Simulation summary

C11H12N4O (C2/c, monoclinic) by r²SCAN + SOC → valence-band spin-splitting energy 0.00 meV, k-linear spin-splitting coefficient of the valence band 0.00 eV Å, energy separation of the spin-split conduction bands 0.00 meV, spin-splitting coefficient αCB 0.00 eV Å
Na3Pa2NbN6 (C2/m, monoclinic) by r²SCAN → me* 1.10 m0
TaNb5Ru2 (I4/mmm, tetragonal) by r²SCAN → enthalpy of formation -0.2 eV per atom
Pd2PtGe (Fmmm, orthorhombic) by r²SCAN → resistivity–mean free path product along the worst axis 57.2 ×10⁻¹⁶ Ω m²
CrVAsO6 (P42nm, tetragonal) by r²SCAN+U shifted to the HSE06 gap → long-wavelength refractive index 2.35, ion-clamped dielectric constant 5.54, real refractive index (589 nm) 2.51, optical birefringence (λ → ∞) 0.112, optical birefringence at 589 nm 0.073, direct absorption edge (α = 1 μm⁻¹) 2.55 eV
Na3ScCl6 (P21/c, monoclinic) by r²SCAN → ⟨V_Bader⟩(Na) 9.6 Å3, ⟨V_Bader⟩(Sc) 9.6 Å3, ⟨V_Bader⟩(Cl) 32.7 Å3
CaGa2Br6 (R3, rhombohedral) by r²SCAN+rVV10 → theoretical minimum direct band gap 3.59 eV
Pd6Ag3Ga (P21/m, monoclinic) by r²SCAN → enthalpy of formation -0.2 eV per atom
Rb4Sb2S5 (Cm) by r²SCAN+rVV10 shifted to the HSE06 gap → long-wavelength refractive index 2.03, ion-clamped dielectric constant 4.13, real refractive index (589 nm) 2.14, optical birefringence (λ → ∞) 0.125, optical birefringence at 589 nm 0.155, Abbe number 12
MgAgInGa (R3m) by r²SCAN → main component Vzz of the EFG tensor at In -2.50 ×10²¹ V/m², asymmetry parameter η of the In EFG tensor 0.02, In quadrupolar coupling constant CQ (absolute value) 46.7 MHz, highest In NQR frequency 7.78 MHz, main component Vzz of the EFG tensor at Ga 1.58 ×10²¹ V/m², asymmetry parameter η of the Ga EFG tensor 0.01
Sc2NiSi (P21/m, monoclinic) by r²SCAN → cell volume per atom 17 Å3/atom
TmP (Fm-3m, cubic) by r²SCAN → DOS at EF 0.078 per eV per atom